Compound & System & Method & Remark & Result \\
\hline
amorphous Ga-Zn mixed oxide with a molar Ga-to-Zn ratio of 1:1 & Zn atom (with a share of the trapped electrons; neighbours O at 1.92, 2.06 and 2.10 Å; nearest metal Zn at 2.40 Å; 2.42 Å from the defect) at an O vacancy holding one H (charge -1; as H on metal; the missing O was bonded to 2 Ga and 2 Zn; nearest metals Ga at 1.7 Å, Zn at 2.1 Å, Ga at 2.3 Å, Zn at 2.4 Å and Zn at 2.8 Å) & r2SCAN ΔSCF & not checked against measurements; a learned potential made the glass; it may ionize in a larger cell; metals trap two of the electrons; without the cell's charged background, about 0.2 eV higher per unit of positive charge & core-level Zn 2p binding-energy shift (relative to its element's mean in the defect-free film) -0.63 eV \\
amorphous In-Ga-Zn oxide (In:Ga:Zn = 2:1:3) & Zn atom (neighbours O at 1.97, 2.02 and 2.04 Å; H at 1.70 Å; nearest metal Zn at 2.99 Å; 1.7 Å from the defect) at two interstitial H from a split H2 (charge 0; as one H on metal and a hydroxyl; the metals nearest to either H are Zn at 1.7 Å, Zn at 1.8 Å, Zn at 2.2 Å, In at 2.6 Å and In at 2.8 Å) & LAK ΔSCF on r2SCAN geometries & not checked against measurements; a learned potential made the glass & core-level Zn 2p binding-energy shift (relative to its element's mean in the defect-free film) 0.15 eV \\
amorphous In-Zn mixed oxide with a molar In-to-Zn ratio of 2:1 & Zn atom (with a share of the trapped electrons; neighbours O at 1.95, 1.99 and 2.13 Å; nearest metal In at 2.60 Å; 3.48 Å from the defect) at interstitial H (charge -1; as a hydroxyl; nearest metals Zn at 2.4 Å, In at 2.8 Å, In at 2.9 Å, In at 3.0 Å and In at 3.1 Å) & LAK ΔSCF on r2SCAN geometries & not checked against measurements; a learned potential made the glass; metals trap two of the electrons, and in HSE06 such forms are almost never as stable as charge +1; without the cell's charged background, about 0.2 eV higher per unit of positive charge & core-level Zn 2p binding-energy shift (relative to its element's mean in the defect-free film) 0.26 eV \\
amorphous In-Zn mixed oxide with a molar In-to-Zn ratio of 1:3 & Zn atom (neighbours O at 1.87, 1.89 and 1.90 Å; nearest metal Zn at 2.72 Å; 3.52 Å from the defect) at interstitial H (charge +1; as a hydroxyl; nearest metals Zn at 2.3 Å, Zn at 2.5 Å, In at 2.6 Å, In at 2.9 Å and Zn at 2.9 Å) & LAK ΔSCF on r2SCAN geometries & not checked against measurements; a learned potential made the glass; includes a lasting rearrangement of the glass; without the cell's charged background, about 0.2 eV higher per unit of positive charge & core-level Zn 2p binding-energy shift (relative to its element's mean in the defect-free film) 0.62 eV \\
zinc selenide (ZnSe) & complex formed by a vacant Se site and the H interstitial, charge -1, atom: Zn with 1 Zn at 2.44 Å and 3 Se at 2.54 to 2.87 Å, 1.9 Å from the defect & r2SCAN ΔSCF & such values missed their lab check, which had only other elements & core-level Zn 2p binding-energy shift (relative to the perfect crystal) -0.84 eV; initial-state part of the Zn 2p shift (relative to the perfect crystal) -0.73 eV; final-state (screening) part of the Zn 2p shift (relative to the perfect crystal) -0.11 eV \\
amorphous Ga-Zn mixed oxide with a molar Ga-to-Zn ratio of 1:5 & Zn atom (neighbours O at 1.94, 1.94, 2.06, 2.14 and 2.35 Å; nearest metal Zn at 2.95 Å; 2.51 Å from the defect) at interstitial H (charge +1; as a hydroxyl; nearest metals Zn at 2.4 Å, Zn at 2.4 Å, Zn at 2.5 Å, Zn at 2.6 Å and Zn at 2.8 Å) & r2SCAN ΔSCF & not checked against measurements; a learned potential made the glass; includes a lasting rearrangement of the glass; without the cell's charged background, about 0.2 eV higher per unit of positive charge & core-level Zn 2p binding-energy shift (relative to its element's mean in the defect-free film) -0.48 eV \\
amorphous In-Zn mixed oxide with a molar In-to-Zn ratio of 1:5 & Zn atom (neighbours O at 1.90, 1.93 and 2.01 Å; H at 1.82 Å; nearest metal Zn at 2.85 Å; 1.82 Å from the defect) at an O vacancy holding one H (charge +1; as H on metal; the missing O was bonded to 2 In and 2 Zn; nearest metals Zn at 2.0 Å, In at 2.2 Å, Zn at 2.3 Å, In at 2.4 Å and In at 2.8 Å) & r2SCAN ΔSCF & not checked against measurements; a learned potential made the glass; without the cell's charged background, about 0.2 eV higher per unit of positive charge & core-level Zn 2p binding-energy shift (relative to its element's mean in the defect-free film) -0.05 eV \\
amorphous In-Ga-Zn-O (In:Ga:Zn = 1:2:1) & Zn atom (neighbours O at 1.85, 1.88, 2.13 and 2.25 Å; nearest metal Ga at 3.03 Å; 2.21 Å from the defect) at an O vacancy (charge +2; the missing O was bonded to 2 Ga and 2 Zn; nearest metals Ga at 2.1 Å, Zn at 2.2 Å, Zn at 2.5 Å, Ga at 2.6 Å and Ga at 3.4 Å) & LAK ΔSCF on r2SCAN geometries & not checked against measurements; a learned potential made the glass; without the cell's charged background, about 0.2 eV higher per unit of positive charge & core-level Zn 2p binding-energy shift (relative to its element's mean in the defect-free film) 0.68 eV \\
amorphous In-Zn oxide (In:Zn = 1:2) & Zn atom (neighbours O at 1.83, 1.92 and 1.93 Å; nearest metal Zn at 2.78 Å; 2.28 Å from the defect) at an O vacancy (charge +2; the missing O was bonded to 1 In and 3 Zn; nearest metals Zn at 2.3 Å, In at 2.4 Å, Zn at 2.8 Å, Zn at 2.9 Å and Zn at 3.0 Å) & HSE06 ΔSCF on r2SCAN geometries & not checked against measurements; a learned potential made the glass; without the cell's charged background, about 0.2 eV higher per unit of positive charge & core-level Zn 2p binding-energy shift (relative to its element's mean in the defect-free film) 0.97 eV \\
zinc-blende SZn & complex formed by substitutional Na on the Zn site and a vacant S site, charge -1, atom: Zn with 3 S at 2.36 to 2.45 Å, 2 Zn at 3.00 Å and 1 Na at 3.15 Å, 1.9 Å from the defect & HSE06 ΔSCF on r2SCAN geometries & such values missed their lab check, which had only other elements & core-level Zn 2p binding-energy shift (relative to the perfect crystal) -0.22 eV \\
amorphous Al$_{2}$O$_{3}$/amorphous In$_{3}$GaZn$_{2}$O$_{8}$ heterostructure & Zn atom (bonded to 4 O at 1.88 to 2.02 Å; 1.5 Å from the defect's centre; 2.3 Å into the amorphous In3GaZn2O8 from the interface) at an In vacancy with added H (charge -2; 2.3 Å into the amorphous In3GaZn2O8 from the interface) in a stack & HSE06 ΔSCF & atoms' shifts narrowly missed their lab check; one small model of the interface; includes a wider rearrangement of the stack; atoms move off their sites & core-level Zn 2p binding-energy shift (relative to the same atom without the defect) -0.61 eV \\
amorphous In-Ga-Zn-O (In:Ga:Zn = 1:1:4) & Zn atom (neighbours O at 1.88, 2.01 and 2.02 Å; H at 1.63 Å; nearest metal Zn at 2.72 Å; 1.63 Å from the defect) at an O vacancy with one H 3.4 Å away (charge -1; as H on metal; the missing O was bonded to 1 Ga and 2 Zn; the metals nearest to the vacant site are Zn at 1.6 Å, Zn at 1.7 Å, Zn at 2.1 Å, Zn at 2.2 Å and Zn at 3.3 Å) & HSE06 ΔSCF on r2SCAN geometries & not checked against measurements; a learned potential made the glass; it may ionize in a larger cell; metals trap two of the electrons, and in HSE06 such forms are almost never as stable as charge +1; includes a lasting rearrangement of the glass; without the cell's charged background, about 0.2 eV higher per unit of positive charge & core-level Zn 2p binding-energy shift (relative to its element's mean in the defect-free film) 0.21 eV \\
amorphous In-Ga-Zn-O (In:Ga:Zn = 2:1:2) & Zn atom (neighbours O at 1.95, 1.95, 2.01 and 2.08 Å; nearest metal Zn at 3.18 Å; 2.48 Å from the defect) at interstitial H (charge +1; as a hydroxyl; nearest metals Zn at 2.5 Å, Zn at 2.5 Å, Ga at 2.5 Å, In at 2.7 Å and In at 3.2 Å) & HSE06 ΔSCF on r2SCAN geometries & not checked against measurements; a learned potential made the glass; without the cell's charged background, about 0.2 eV higher per unit of positive charge & core-level Zn 2p binding-energy shift (relative to its element's mean in the defect-free film) 0.50 eV \\
amorphous In-Ga-Zn-O (In:Ga:Zn = 1:3:2) & Zn atom (neighbours O at 1.94, 1.95 and 2.05 Å; H at 1.76 Å; nearest metal Zn at 2.62 Å; 1.76 Å from the defect) at an O vacancy holding two H (charge +2; as one H on metal and a hydroxyl; the missing O was bonded to 1 Ga and 3 Zn; nearest metals Zn at 1.8 Å, Zn at 1.9 Å, Ga at 2.2 Å, Zn at 2.9 Å and Ga at 3.3 Å) & HSE06 ΔSCF on r2SCAN geometries & not checked against measurements; a learned potential made the glass; without the cell's charged background, about 0.2 eV higher per unit of positive charge & core-level Zn 2p binding-energy shift (relative to its element's mean in the defect-free film) 0.31 eV \\
amorphous In-Zn mixed oxide with a molar In-to-Zn ratio of 5:1 & Zn atom (neighbours O at 1.95, 2.03 and 2.06 Å; H at 1.67 Å; nearest metal In at 3.01 Å; 1.67 Å from the defect) at an O vacancy holding two H (charge +2; as one H on metal and a hydroxyl; the missing O was bonded to 2 In and 1 Zn; nearest metals Zn at 1.8 Å, In at 2.2 Å, In at 2.5 Å, In at 3.4 Å and In at 3.4 Å) & HSE06 ΔSCF on r2SCAN geometries & not checked against measurements; a learned potential made the glass; without the cell's charged background, about 0.2 eV higher per unit of positive charge & core-level Zn 2p binding-energy shift (relative to its element's mean in the defect-free film) 0.66 eV \\
amorphous Ga-Zn mixed oxide with a molar Ga-to-Zn ratio of 5:1 & Zn atom (with a share of the trapped electrons; neighbours O at 2.00, 2.08 and 2.18 Å; nearest metal Ga at 2.51 Å; 2.6 Å from the defect) at interstitial H (charge -1; as a hydroxyl; nearest metals Ga at 2.4 Å, Ga at 2.6 Å, Zn at 2.6 Å, Ga at 2.7 Å and Zn at 2.9 Å) & r2SCAN ΔSCF & not checked against measurements; a learned potential made the glass; metals trap two of the electrons; includes a lasting rearrangement of the glass; without the cell's charged background, about 0.2 eV higher per unit of positive charge & core-level Zn 2p binding-energy shift (relative to its element's mean in the defect-free film) 0.76 eV \\